Within DFT-r2SCAN, RhCo₄Ru₃ (Pmm2) is found to have an atomic volume of 12.3 Å³ per atom.

Sc2AgAl2 (P4/mbm) was studied in DFT-PBEsol, where its DOS within ~0.4 eV of EF equals 0.718 states/eV per atom.

Ra2SrPtO6 (Fm-3m) was studied in DFT-r2SCAN, where its DOS within ~0.4 eV of EF equals 0.668 states/eV per atom.

A two-dimensional crystal of Sn₃Ti₂SSe₉ (Cm) (1 monolayer) was studied in rVV10, where its heat of formation equals -0.49 eV/atom.

The (11-20) surface of Ni3GeSi (P-6m2) (11.4 Å film) was studied in DFT (LDA) (remark: doubtful: it includes the strain energy of another functional's geometry), where its specific surface energy equals 1.92 J m⁻².

Within vdW-DF-cx, a neutral Au vacancy (VAu) (8-fold site) in Au₆Mg (P4/mmm) (supercell of 28 atoms) is found to have a DOS within ~0.4 eV of EF of 0.266 states/eV per atom.

Substitutional As on the O site (AsO) (site 6 of 7) in Zn₂SeMoO₇ (P2₁) (1 of 28 replaced) was studied in DFT-r2SCAN, where its substitution energy E_sub equals 5.51 eV.

Within DFT-r2SCAN, Rh₃Mn₂Mg (P4/mmm) is found to have a unit-cell edge length a of 3.034 Å and a unit-cell edge length c of 9.200 Å.

Within SCAN+rVV10, Ga₈As₅N₃ (I4/mmm) (remark: doubtful: it includes the strain energy of another functional's geometry) is found to have a heat of formation of 0.36 eV/atom.

CuPdPtFe (I4̄m2) was studied in DFT-r2SCAN, where its unit-cell edge length a equals 3.949 Å and its unit-cell edge length c equals 6.969 Å.

Substitutional Mn on the Ni site (MnNi) in GaNi₄Sc (F4̄3m) (1 of 16 replaced) was studied in DFT-r2SCAN, where its unit-cell edge length a equals 6.732 Å, its ⟨d⟩ from the doped site to its 6 NNs equals 2.367 Å and its atomic volume change ΔΩ/Ω0 equals 1.339 %.

Within DFT-PBEsol, NiVBaAs₂ (100) (I4̄m2) (5.9 Å slab) is found to have an avg. NN distance rNN of 2.536 Å, a film thickness measured between the outermost atomic centers of 4.247 Å and a minimum interatomic distance of 2.293 Å.

Within r2SCAN+rVV10, CoRh₃Ti₄ (P4/mmm) is found to have a DOS within ~0.4 eV of EF of 0.951 states/eV per atom and a maximum spin magnetic moment on a single atom of 1.467 Bohr magnetons.

monoclinic Lu₂O₃ (100) (11.2 Å slab) was studied in HISS, where its calculated min. direct gap equals 5.391 eV. Experimentally, bulk Lu2O3 (cubic, Ia-3) has a band gap of 5.8 eV.

Within DFT-PBEsol, NbTbBa₂O₆ (100) (I4/m) (5.9 Å slab) is found to have an E_vac − E_CBM of 2.15 eV.

MgCdSTe (R3m) was studied in AM05, where its calculated min. direct gap equals 0.521 eV.

Cs2KAu3C6 (C2/m) was studied in WC (remark: doubtful: it includes the strain energy of another functional's geometry), where its CsAuC₂–KAuC₂ mixing energy (P4/mmm endmembers as reference) equals 9.270 meV per atom.

Within DFT-r2SCAN, BiSc₂O₂ (101) (I4/mmm) (3.5 Å slab) is found to have a DOS within ~0.2 eV of EF of 0.293 states/eV per atom.

Within DFT-HSE06, CrSrF₆ (112̄0) (R3̄m) (3.6 Å slab) is found to have a magnetic moment of 0.25 μ_B/atom.

Pb₁₂AuAgBa₂ (I4/mmm) was studied in DFT (LDA), where its DOS within ~0.4 eV of EF equals 0.403 states/eV per atom.

Within r2SCAN+SOC, the (110) surface of Y3Au2Ga (P4/mmm) (5.0 Å film) is found to have a DOS within ~0.2 eV of EF of 1.179 states/eV per atom.

Within PET-OMat-S (machine-learned potential), Zr2NbSb (P4/mmm) is found to have a GH of 47.49 GPa, an E_VRH of 125.2 GPa, an elastic constant C11 of 175.5 GPa, an elastic constant C12 of 97.47 GPa, an elastic constant C13 of 74.03 GPa and an elastic constant C33 of 192.6 GPa.

Within PBEsol+SOC, GdBaO₂ (R3̄m) is found to have a magnetic moment of 1.70 μ_B/atom.

Nb3Cr (C2/m) was studied in vdW-DF2, where its atomic volume equals 17.5 Å³ per atom.